Computed values

Crystal & Method & Remark & Young's contact angle [°] \\
\hline
Pt(111) on top of Ga-ended Ti2GaC(0001) (211 MAX type) & r2SCAN+rVV10 & this method failed its lab check & 0 \\